Calculated properties

trititanium aluminide (Pm-3n), Al-site Cd (Cd_Al), 1 of 8 replaced by DFT-r2SCAN → a-axis length 5.121 Å, average distance from the dopant site to its 12 nearest neighbors 2.896 Å, change in average atomic volume 0.634 %
TaCo2Al (Fm-3m), Ta-site Mo (Mo_Ta), 1 of 8 replaced by DFT-r2SCAN → a-axis length 5.915 Å, average distance from the dopant site to its 8 nearest neighbors 2.545 Å, change in average atomic volume -0.331 %
WMo3STe7 (P1) by r²SCAN+rVV10 → a-axis length 3.493 Å, lattice constant b 6.042 Å, lattice parameter c 14.53 Å
titanium disilicide (P3212), Ti-site Ni (Ni_Ti), 1 of 9 replaced by DFT-r2SCAN → a-axis length 4.678 Å, lattice parameter c 6.519 Å, average distance from the dopant site to its 10 nearest neighbors 2.661 Å, change in average atomic volume -1.557 %
Sr2TiRuO6 (Fm-3m) by DFT-r2SCAN → a-axis length 7.831 Å
Hf2Zr2TiN5 (I4mm) by DFT-r2SCAN → a-axis length 3.184 Å, lattice parameter c 22.57 Å
tantalum monoboride (Cmcm), B-site Cl (Cl_B), doped with 7.14% chlorine by DFT-r2SCAN → a-axis length 3.294 Å, lattice constant b 8.900 Å, lattice parameter c 3.183 Å, average distance from the dopant site to its 2 nearest neighbors 2.290 Å, change in average atomic volume 3.643 %
GaAl4As4Sb (F222), Al-site In (In_Al) (next to 2 As and 2 Sb), 1 of 12 replaced by DFT-HSE06 → a-axis length 4.101 Å, lattice parameter c 29.01 Å, average distance from the dopant site to its 4 nearest neighbors 2.684 Å, change in average atomic volume 1.310 %
zinc blende magnesium selenide by DFT-HSE06 → a-axis length 5.954 Å
Mg3AgIn12 (P4/mmm) by DFT-r2SCAN → a-axis length 4.580 Å, lattice parameter c 18.29 Å
Co3Si (P63/mmc), Co-site Pb (Pb_Co), 1 of 18 replaced by DFT-r2SCAN → a-axis length 4.994 Å, lattice parameter c 3.993 Å, average distance from the dopant site to its 12 nearest neighbors 2.606 Å, change in average atomic volume 5.992 %
Hf2Zr2Al3 (P6/mmm), Ta substituting for Zr, 1 in 12 by DFT-r2SCAN → a-axis length 5.365 Å, lattice parameter c 5.409 Å, average distance from the dopant site to its 15 nearest neighbors 3.179 Å, change in average atomic volume -0.722 %
zinc diarsenide (P21/c), Zn-site Pt (Pt_Zn) (site 2 of 2), 1 of 8 replaced by DFT-r2SCAN → a-axis length 9.101 Å, lattice constant b 7.726 Å, lattice parameter c 8.109 Å, average distance from the dopant site to its 4 nearest neighbors 2.431 Å, change in average atomic volume -0.462 %
Fe4Pt (I4/m) by DFT-r2SCAN → a-axis length 6.595 Å, lattice parameter c 2.906 Å
AuAl (Pnma), Al-site Tl (Tl_Al), doped with 6.25% thallium by DFT-r2SCAN → a-axis length 6.414 Å, lattice constant b 3.458 Å, lattice parameter c 6.327 Å, average distance from the dopant site to its 8 nearest neighbors 2.942 Å, change in average atomic volume 1.641 %
In6PAs2Sb3 (P3m1), P-site N (N_P), 1 of 4 replaced by DFT-r2SCAN → a-axis length 4.431 Å, lattice parameter c 21.73 Å, average distance from the dopant site to its 4 nearest neighbors 2.324 Å, change in average atomic volume -1.746 %
full-Heusler HfNi2Sn (Fm-3m), Hf-site Ti (Ti_Hf), 1 of 8 replaced by DFT-r2SCAN → a-axis length 6.208 Å, average distance from the dopant site to its 8 nearest neighbors 2.615 Å, change in average atomic volume -0.901 %
silver thioarsenate (Pmn21), Ag-site Zn (Zn_Ag) (site 2 of 2), 1 of 12 replaced by DFT-r2SCAN → a-axis length 7.858 Å, lattice constant b 6.820 Å, lattice parameter c 6.640 Å, average distance from the dopant site to its 4 nearest neighbors 2.356 Å, change in average atomic volume -1.644 %
Hf2ZrC2N (P3m1) by DFT-r2SCAN → a-axis length 3.273 Å, lattice parameter c 8.014 Å
D024 TiPd3, Ti-site Pt (Pt_Ti) (site 1 of 2), 1 of 12 replaced by DFT-r2SCAN → a-axis length 5.514 Å, lattice parameter c 8.989 Å, average distance from the dopant site to its 12 nearest neighbors 2.785 Å, change in average atomic volume 0.246 %
TaMoN (P4/nmm), Co substituting for Mo, 1 in 8 by DFT-r2SCAN → a-axis length 3.061 Å, lattice parameter c 7.805 Å, average distance from the dopant atom to the nearest neighboring atom 2.134 Å, change in average atomic volume -1.163 %
Ba2Nb5O9 (P4/mmm) by DFT-PBEsol → a-axis length 4.151 Å, lattice parameter c 12.17 Å; vs experiment: a = 4.172, c = 12.24 Å (X-ray diffraction)
ScZr9In2 (P4/mmm) by DFT-r2SCAN → a-axis length 4.489 Å, lattice parameter c 13.53 Å
Ge2SnTe4 (P-1) by DFT-PBEsol → a-axis length 4.022 Å, lattice constant b 7.068 Å, lattice parameter c 8.201 Å